* a-InGaZnO4 (cooling rate 3 K/ps), O atom (bonded to 2 In and 2 Zn; 4.00 Å from the defect) at an O vacancy holding two H (charge +2; as one H on metal and a hydroxyl; the missing O was bonded to 3 Ga; nearest metals Ga at 1.6 Å, Ga at 2.1 Å, Ga at 2.7 Å, Ga at 2.9 Å and In at 3.4 Å): LAK on r2SCAN geometries (remark: such values missed their lab check; a learned potential made the glass; includes a lasting rearrangement of the glass) quadrupole coupling C_Q of ¹⁷O -1.97 MHz